Computed values

TiH2 [P42/mnm]; r2SCAN; enthalpy of formation -0.33 eV atom⁻¹ [measured: TiH2 (γ): formation enthalpy = -144.4 kJ/mol]